DFT results

Mo2N (I41/amd), randomly placed Si atoms on Mo sites, 3.1 per 100 lattice sites, or 5% of the Mo sites, atoms at rest, averaged over directions / PBEsol + Kubo-Greenwood (remark: not checked against measurements; the perfect host distorts too; even the perfect host changes shape in PBEsol, so it may not keep this structure) / residual resistivity 78.0 μΩ cm / residual resistivity per defect concentration 25 μΩ cm per % of sites